Task: estimate the rVV10 result for a sheet of PdNb2Te6 in C2/m (1 layer).
Answer: cleaving energy 0.5 J/m^2

Task: estimate the HSE result for Sr substituting for Y in YRu2CP in C2/c (1 in 6).
Answer: density of electronic states g(E) within roughly 0.4 eV on either side of the Fermi level 0.296 states/eV per atom

Task: estimate the GAM result for La3IrPt2 in C2/m (remark: doubtful: it includes the strain energy of another functional's geometry).
Answer: heat of formation -0.6 eV atom⁻¹

Task: estimate the r²SCAN+D4 result for a sheet of BiSb3S2Te4 in Pm (2 layers) (remark: doubtful).
Answer: ionisation energy 4.9 eV

Q: What does vdW-DF give for the (10-10) surface of TiNi2Si6 in P-3m1 (6.4 Å film)?
A: The work function φ is 4.7 eV.

Task: estimate the GGA-PBEsol result for MnAlB(010) surface in C2/m (4.4 Å film).
Answer: work function φ 4.4 eV

Q: What does GGA-PBEsol give for a Co substitutional on Pd (Co_Pd) in B2 MnPd (1 in 16)?
A: The density of electronic states g(E) within roughly 0.4 eV on either side of the Fermi level is 0.642 states/eV per atom, the total spin magnetic moment of the cell is 0.001 μ_B and the largest atomic spin magnetic moment is 3.823 μ_B.

Task: estimate the HSE result for IrIn8O8 in I4/mmm.
Answer: density of electronic states g(E) within roughly 0.4 eV on either side of the Fermi level 0.199 states/eV per atom, spin polarization around the Fermi energy -58.52 % and largest atomic spin magnetic moment 0.045 μ_B

Q: What does HSE give for HfVAu4 in P4/mmm?
A: The density of electronic states g(E) within roughly 0.2 eV on either side of the Fermi level is 0.268 states/eV per atom, the spin polarization around the Fermi energy is 17.47 % and the largest atomic spin magnetic moment is 2.417 μ_B.

Task: estimate the r²SCAN result for an Al substitutional on Si (Al_Si) in Ag3SiTe4 in I-42m (1 in 5).
Answer: ΔE_sub -0.8 eV

Task: estimate the GGA-PBEsol result for YMoO3 in Pnma (remark: not the ground state; doubtful).
Answer: heat of formation -2.5 eV atom⁻¹

Task: estimate the AM05 result for a neutral vacant Cs site (Va_Cs) (7-fold site) in Cs2Se2O5 in P1 (27-atom cell, from the pure elements) (remark: doubtful: it includes the strain energy of another functional's geometry).
Answer: E_form 5.0 eV

Q: What does HSE give for Zr5Ge3N in P6_3/mcm?
A: The density of electronic states g(E) within roughly 0.4 eV on either side of the Fermi level is 0.346 states/eV per atom.

Task: estimate the r²SCAN+rVV10 result for a sheet of Mn2GeI6.
Answer: electron affinity 3.5 eV

Q: What does r²SCAN give for a Co substitutional on Ir (Co_Ir) (site 1 of 2) in Ir2Si in Pnma (1 in 16)?
A: The ΔE_sub is 0.4 eV.

Q: What does r²SCAN give for Co3NiSiGe in Pmn2_1 (remark: doubtful)?
A: The mean atomic volume is 11 Å³ per atom.

Q: What does r²SCAN+SOC give for the (100) surface of Y3CTe in Cmcm (7.6 Å film)?
A: The work function φ is 3.0 eV.

Task: estimate the r²SCAN result for Sn2HgBi2(100) surface in P-1 (8.8 Å film) (remark: doubtful).
Answer: density of electronic states g(E) within roughly 0.2 eV on either side of the Fermi level 0.407 states/eV per atom

Task: estimate the HSE result for MgLaRu in P31m.
Answer: density of electronic states g(E) within roughly 0.4 eV on either side of the Fermi level 0.444 states/eV per atom

Task: estimate the r²SCAN result for a Mo substitutional on W (Mo_W) in WNi4 in I4/m (25% Mo).
Answer: density of electronic states g(E) within roughly 0.4 eV on either side of the Fermi level 0.976 states/eV per atom

Q: What does SevenNet-l3i5 (machine-learned potential) give for a Pt substitutional on Fe (Pt_Fe) in FeGa3 in P4_2/mnm (1 in 8)?
A: The ΔE_sub is -0.7 eV.

Q: What does r²SCAN give for Ba4In4AsP3 in Pm?
A: The density of electronic states g(E) within roughly 0.4 eV on either side of the Fermi level is 0.176 states/eV per atom and the mixing enthalpy with respect to Pnma BaInP and Pnma BaInAs is 1.300 meV/atom.

Task: estimate the GGA-PBEsol result for Zr2WGe2 in P4/mbm.
Answer: heat of formation -0.7 eV atom⁻¹

Task: estimate the GGA-PBEsol result for Ni substituting for Zn (next to 4 Al, 4 Hf and 4 Zn) in Hf2Zn3Al3 in Pmmm (1 in 12).
Answer: ΔE_sub 0.0 eV